First-principles data

In3GaAlSb5 (R3m) by MACE-MPA-0+D3(BJ) (machine-learned potential) => E_f -0.05 eV/atom
MoP (molybdenum phosphide) (P6_3/mmc) by DFT (PBEsol) => near-Fermi-level density of states (DOS, window half-width ≈ 0.2 eV) 0.424 states/eV per atom, mean Fermi velocity ⟨v_F⟩ 6.049 10⁵ m/s